Calculated properties

Calculations on ordered CaMo₀.₅W₀.₅O₄ in I-4 with r²SCAN (remark: doubtful: it includes the strain energy of another functional's geometry) yield a formation energy referenced to the I41/a phases of CaMoO₄ and CaWO₄ of 0.131 meV atom⁻¹.